First-principles data

According to scalar-relativistic r²SCAN, a free pair of neutral hydrogen and lutetium atoms (lowest-lying state found, measured from the free-atom dissociation limit) (remark: not checked against measurements) has an interaction energy (0.3 Å apart) of 484.3 eV, an interaction energy (0.35 Å apart) of 330.1 eV, an interaction energy (0.4 Å apart) of 233.5 eV, an interaction energy (0.45 Å apart) of 169.1 eV, an interaction energy (0.5 Å apart) of 124.6 eV and an interaction energy (0.6 Å apart) of 69.89 eV.
According to scalar-relativistic MP2, an isolated pair of neutral Se and Xe atoms (lowest electronic state found, relative to the separate atoms) (remark: not checked against measurements) has an interaction energy (1.4 Å apart) of 48.37 eV, an interaction energy (1.5 Å apart) of 32.74 eV, an interaction energy (1.6 Å apart) of 21.96 eV, an interaction energy (1.8 Å apart) of 9.573 eV, an interaction energy (2 Å apart) of 4.029 eV and an interaction energy (2.2 Å apart) of 1.736 eV.
According to scalar-relativistic MP2, a free pair of neutral germanium and selenium atoms (lowest-lying state found, measured from the free-atom dissociation limit) (remark: not checked against measurements) has an interaction energy (1.3 Å apart) of 27.05 eV, an interaction energy (1.4 Å apart) of 15.30 eV, an interaction energy (1.5 Å apart) of 7.435 eV, an interaction energy (1.6 Å apart) of 2.243 eV, an interaction energy (1.8 Å apart) of -3.183 eV and an interaction energy (2 Å apart) of -4.997 eV.
At the scalar-relativistic CCSD(T) level, a free pair of neutral arsenic and barium atoms (lowest-lying state found, measured from the free-atom dissociation limit) (remark: not checked against measurements) shows an interaction energy (2.4 Å apart) of -0.692 eV.
At the scalar-relativistic Hartree-Fock level, an isolated pair of neutral He and Ir atoms (lowest electronic state found, relative to the separate atoms) (remark: not checked against measurements) shows an interaction energy (0.1 Å apart) of 9431.2 eV, an interaction energy (0.125 Å apart) of 6433.7 eV, an interaction energy (0.15 Å apart) of 4584.0 eV, an interaction energy (0.2 Å apart) of 2534.5 eV, an interaction energy (0.25 Å apart) of 1543.2 eV and an interaction energy (0.3 Å apart) of 1012.5 eV.
According to scalar-relativistic CCSD(T), a free pair of neutral helium and arsenic atoms (lowest-lying state found, measured from the free-atom dissociation limit) (remark: not checked against measurements) has an interaction energy (0.7 Å apart) of 57.00 eV, an interaction energy (0.8 Å apart) of 34.55 eV, an interaction energy (0.9 Å apart) of 21.35 eV, an interaction energy (1 Å apart) of 13.57 eV, an interaction energy (1.1 Å apart) of 8.965 eV and an interaction energy (1.2 Å apart) of 6.218 eV.
At the scalar-relativistic LDA level, a free pair of neutral aluminum and zinc atoms (lowest-lying state found, measured from the free-atom dissociation limit) (remark: not checked against measurements) shows an interaction energy (1.8 Å apart) of 1.953 eV, an interaction energy (2 Å apart) of 0.313 eV, an interaction energy (2.2 Å apart) of -0.420 eV and an interaction energy (2.4 Å apart) of -0.686 eV.
At the scalar-relativistic r²SCAN level, an isolated pair of neutral Cu and Nb atoms (lowest electronic state found, relative to the separate atoms) (remark: not checked against measurements) shows an interaction energy (1.3 Å apart) of 27.33 eV, an interaction energy (1.4 Å apart) of 16.69 eV, an interaction energy (1.5 Å apart) of 10.00 eV, an interaction energy (1.6 Å apart) of 5.759 eV, an interaction energy (1.8 Å apart) of 1.240 eV and an interaction energy (2 Å apart) of -0.873 eV.
At the scalar-relativistic ωB97M-V level, a free pair of neutral technetium and thallium atoms (lowest-lying state found, measured from the free-atom dissociation limit) (remark: not checked against measurements; lacks spin-orbit coupling, which matters here) shows an interaction energy (1.1 Å apart) of 183.5 eV, an interaction energy (1.2 Å apart) of 120.8 eV, an interaction energy (1.3 Å apart) of 80.39 eV, an interaction energy (1.4 Å apart) of 53.79 eV, an interaction energy (1.5 Å apart) of 36.15 eV and an interaction energy (1.6 Å apart) of 24.18 eV.
At the scalar-relativistic ωB97M-V level, a free pair of neutral calcium and palladium atoms (lowest-lying state found, measured from the free-atom dissociation limit) (remark: not checked against measurements) shows an interaction energy (0.6 Å apart) of 931.0 eV, an interaction energy (0.7 Å apart) of 538.4 eV, an interaction energy (0.8 Å apart) of 311.8 eV, an interaction energy (0.9 Å apart) of 186.7 eV, an interaction energy (1 Å apart) of 115.4 eV and an interaction energy (1.1 Å apart) of 72.67 eV.
According to scalar-relativistic CCSD(T), a free pair of neutral helium and zirconium atoms (lowest-lying state found, measured from the free-atom dissociation limit) (remark: not checked against measurements) has an interaction energy (0.07 Å apart) of 9537.7 eV, an interaction energy (0.1 Å apart) of 5580.3 eV, an interaction energy (0.125 Å apart) of 3870.4 eV, an interaction energy (0.15 Å apart) of 2805.5 eV, an interaction energy (0.2 Å apart) of 1626.7 eV and an interaction energy (0.25 Å apart) of 1047.6 eV.
According to scalar-relativistic Hartree-Fock, the isolated neutral Ga–Ga diatomic system (lowest-lying state found, measured from the free-atom dissociation limit) (remark: not checked against measurements) has an interaction energy (0.25 Å apart) of 9832.8 eV, an interaction energy (0.3 Å apart) of 6471.6 eV, an interaction energy (0.35 Å apart) of 4301.4 eV, an interaction energy (0.4 Å apart) of 2917.7 eV, an interaction energy (0.45 Å apart) of 2059.7 eV and an interaction energy (0.5 Å apart) of 1509.3 eV.
At the scalar-relativistic Hartree-Fock level, an isolated pair of neutral B and Kr atoms (lowest electronic state found, relative to the separate atoms) (remark: not checked against measurements) shows an interaction energy (0.125 Å apart) of 8576.0 eV, an interaction energy (0.15 Å apart) of 6188.6 eV, an interaction energy (0.2 Å apart) of 3554.4 eV, an interaction energy (0.25 Å apart) of 2271.3 eV, an interaction energy (0.3 Å apart) of 1567.1 eV and an interaction energy (0.35 Å apart) of 1110.3 eV.
At the scalar-relativistic LDA level, a free pair of neutral sodium and lutetium atoms (lowest-lying state found, measured from the free-atom dissociation limit) (remark: not checked against measurements) shows an interaction energy (0.6 Å apart) of 613.1 eV, an interaction energy (0.7 Å apart) of 349.3 eV, an interaction energy (0.8 Å apart) of 210.6 eV, an interaction energy (0.9 Å apart) of 133.8 eV, an interaction energy (1 Å apart) of 88.13 eV and an interaction energy (1.1 Å apart) of 58.92 eV.
At the scalar-relativistic CCSD(T) level, a free pair of neutral titanium and niobium atoms (lowest-lying state found, measured from the free-atom dissociation limit) (remark: not checked against measurements) shows an interaction energy (0.9 Å apart) of 179.5 eV, an interaction energy (1 Å apart) of 109.1 eV, an interaction energy (1.1 Å apart) of 65.86 eV, an interaction energy (1.2 Å apart) of 39.01 eV, an interaction energy (1.3 Å apart) of 22.07 eV and an interaction energy (1.4 Å apart) of 11.40 eV.
According to scalar-relativistic LDA, a free pair of neutral chlorine and chromium atoms (lowest-lying state found, measured from the free-atom dissociation limit) (remark: not checked against measurements) has an interaction energy (1.1 Å apart) of 41.17 eV, an interaction energy (1.2 Å apart) of 25.83 eV, an interaction energy (1.3 Å apart) of 15.44 eV, an interaction energy (1.4 Å apart) of 8.452 eV, an interaction energy (1.5 Å apart) of 3.576 eV and an interaction energy (1.6 Å apart) of 0.300 eV.
At the scalar-relativistic CCSD(T) level, an isolated pair of neutral Mn and Bi atoms (lowest electronic state found, relative to the separate atoms) (remark: not checked against measurements; lacks spin-orbit coupling, which matters here; less sure, as one determinant describes the pair poorly) shows an interaction energy (1.3 Å apart) of 58.84 eV.
At the scalar-relativistic CCSD(T) level, a free pair of neutral gallium and niobium atoms (lowest-lying state found, measured from the free-atom dissociation limit) (remark: not checked against measurements) shows an interaction energy (2.2 Å apart) of -1.233 eV and an interaction energy (2.4 Å apart) of -1.851 eV.
According to scalar-relativistic CCSD(T), a free pair of neutral helium and lithium atoms (lowest-lying state found, measured from the free-atom dissociation limit) (remark: not checked against measurements) has an interaction energy (0.05 Å apart) of 1367.0 eV, an interaction energy (0.07 Å apart) of 891.1 eV, an interaction energy (0.1 Å apart) of 548.3 eV, an interaction energy (0.125 Å apart) of 397.6 eV, an interaction energy (0.15 Å apart) of 303.0 eV and an interaction energy (0.2 Å apart) of 195.2 eV.
According to scalar-relativistic MP2, an isolated pair of neutral Ru and Sn atoms (lowest electronic state found, relative to the separate atoms) (remark: not checked against measurements) has an interaction energy (2 Å apart) of -1.902 eV.
At the scalar-relativistic LDA level, a free pair of neutral carbon and argon atoms (lowest-lying state found, measured from the free-atom dissociation limit) (remark: not checked against measurements) shows an interaction energy (0.35 Å apart) of 760.8 eV, an interaction energy (0.4 Å apart) of 545.0 eV, an interaction energy (0.45 Å apart) of 404.4 eV, an interaction energy (0.5 Å apart) of 310.1 eV, an interaction energy (0.6 Å apart) of 195.2 eV and an interaction energy (0.7 Å apart) of 120.7 eV.
At the scalar-relativistic Hartree-Fock level, a free pair of neutral iron and barium atoms (lowest-lying state found, measured from the free-atom dissociation limit) (remark: not checked against measurements) shows an interaction energy (0.7 Å apart) of 682.4 eV, an interaction energy (0.8 Å apart) of 416.6 eV, an interaction energy (0.9 Å apart) of 254.0 eV, an interaction energy (1 Å apart) of 157.8 eV, an interaction energy (1.1 Å apart) of 101.0 eV and an interaction energy (1.2 Å apart) of 66.59 eV.
At the scalar-relativistic ωB97M-V level, a free pair of neutral calcium and cadmium atoms (lowest-lying state found, measured from the free-atom dissociation limit) (remark: not checked against measurements) shows an interaction energy (3.25 Å apart) of 0.069 eV.
According to scalar-relativistic ωB97M-V, an isolated pair of neutral Se and Kr atoms (lowest electronic state found, relative to the separate atoms) (remark: not checked against measurements) has an interaction energy (3.5 Å apart) of -0.009 eV.